Simulation summary

compound; space group; method; remark; mixing enthalpy with respect to I-4m2 GeSc2Te4 and I-4m2 GeBi2Te4 [meV/atom]
GeScBiTe4; I-4m2; HSE06; doubtful: it includes the strain energy of another functional's geometry; 13.09